Computed values

YSc2GaN4 in I-4m2 by PBEsol => energy of formation -1.43 eV/atom
CaBaOSe in P4/mmm, at 3 GPa by PBE (remark: doubtful) => hole mass (harmonic mean over directions) 1.050 m_e
NiInSn in F-43m by PET-OMat-S (machine-learned potential) => shear modulus (Hill average) 34.57 GPa, Young's modulus (Hill average) 90.37 GPa, elastic constant C11 130.9 GPa, elastic constant C12 51.66 GPa, elastic constant C44 31.55 GPa, Poisson's ratio (Hill average) 0.307
ordered ZnSn0.5Si0.5O3 in R3 by PBE => volume 10.6 Å³/atom